compound	system	method	remark	harmonic wavenumber (intensity-weighted mean) [cm-1]
(101)-oriented alpha-cristobalite SiO2 with 4.9 Q3 Si-OH surface sites per nm²	band of the antisymmetric C-H stretch of CH3 bonded to Si (6 modes per cell) at the reacting site before the step O-SiMe3* + SiH2(NEt2)2 → O-SiH2(NEt2)* + SiMe3(NEt2) (earlier: SiMe3(NMe2) binds at O-H and loses NMe2 as HNMe2), simulation cell of 1.6 nm²	GGA-PBEsol	such values missed their lab check in r2SCAN+rVV10	3036